r2SCAN meta-GGA run on Gd2ZrO5 [P21/c], (21-1) surface finished: ionization energy = 6.09 eV
AMSET without the carriers' screening of phonons (r2SCAN's bands fitted to HSE06's, with spin-orbit coupling) run on Cd₃HgTe₄ [No. 215] finished: mobility of holes at 600 K by AMSET = 21 cm²/(V s), peak power factor with holes at 600 K by AMSET = 10.3 μW/(cm K²), Seebeck coefficient with 10¹⁹ holes per cm³ at 600 K by AMSET = 368 μV/K, peak figure of merit with holes at 600 K for an assumed lattice = 0.44, mobility of holes at 600 K by AMSET along the second-best axis = 21 cm²/(V s), rate at which polar phonons scatter holes in the pure crystal at 600 K = 148.0 per ps
r2SCAN meta-GGA run on Zr4Si3Sb5 [P-4m2] finished: net magnetic moment = 0.00 μB/atom
HSE06 hybrid DFT run on GaO₆Sc₃ [No. 148] finished: formation energy = -3.28 eV/atom